- Nb1 P1 (I41md, No. 109), (Nb_P + P_Nb) defect complex, charge: 0: DFT (r2SCAN) antisite pair formation energy (nearby sites) 5.92 eV